Computed values

NiGeO3 in R-3 by r2SCAN -> largest atomic moment 1.65 μB, magnetisation 0.00 T, lead of parallel spins over the best other order -4 meV per magnetic atom
Mg₄P₆N₁₂Te in #160 by r2SCAN -> formation energy -0.92 eV per atom
Sr₃Nb₄O₈Te in #11 by r2SCAN -> net magnetic moment 0.00 μB per atom
Ni5O4S in P63/mmc by r2SCAN -> shear modulus 85 GPa, Young's modulus 221 GPa
Na₅Cd₁₂In₁₂ in #217 by r2SCAN -> bulk modulus 38 GPa
(001) VNiPt₂ surface in #59, treated as non-magnetic by r2SCAN -> work function 5.21 eV
Ca₄Ta₂O₉ in #165 by r2SCAN -> density 5.49 g/cm³, energy above competing phases 16 meV/atom, cohesive energy 6.63 eV/atom
TiSe₇ in #11 by r2SCAN+D4 -> transmittance of daylight through a film 10 nm thick 23 %, width of the hyperbolic range of photon energy 0.00 eV, chroma C* 2, lightness L* 75, redness a* -2, yellowness b* 0.0
Fe₂Se₃S in #7 by r2SCAN+rVV10 -> bulk modulus 136 GPa
indium(II) sulfide in #164 by r2SCAN+rVV10 with independent particles and HSE06's gap -> spread of the onset of absorption between polarisations 1.32 eV, electronic permittivity by independent particles 6.61, limiting solar efficiency of a film 500 nm thick 26.3 %, absorption coefficient at 589 nm 2.26 per μm
Li₃UN₃ in #221 by r2SCAN -> shear modulus 85 GPa, Young's modulus 213 GPa
RuOsB2 in P-6m2 by time-dependent r2SCAN -> main peak of electron energy loss by TDDFT 28.7 eV